PBEsol run on Fe3Cu (space group Pm-3m) (remark: doubtful) finished: mixing enthalpy (reference states: Cu and Fe, both in space group Fm-3m) = 86.44 meV/atom